Computed values

Ra2OsO6 [Pnnm] | r2SCAN | cell volume per atom: 15.4 A^3/atom
orthorhombic K2Zn2Ga7P9 [No. 44] | r2SCAN+rVV10 | D_calc: 3.79 g/cm3 | formation energy ΔEcp relative to the most competing phases: 48 meV atom⁻¹ | cohesive energy: 3.41 eV per atom
rhombohedral GaHfSe3 [No. 148] | r2SCAN+rVV10 | shear modulus μ: 20 GPa | Young modulus: 52 GPa
BaPbTe2 [R-3m] | r2SCAN+rVV10 | calculated band gap: 1.99 eV
tetragonal CuAl3PN5 [No. 121] | DD-r2SCANH with spin-orbit coupling | bandgap difference (lowest direct − fundamental, DD-r2SCANH): 0.46 eV
Bi2B3Br3 [I4/mcm] | r2SCAN+rVV10 | ΔHf: -0.39 eV per atom
hexagonal LaPtAs [No. 194] | r2SCAN | bulk elastic modulus: 110 GPa
tetragonal Ag2MnGaSe4 [No. 82] | r2SCAN+rVV10 | cell volume per atom: 24.6 A^3/atom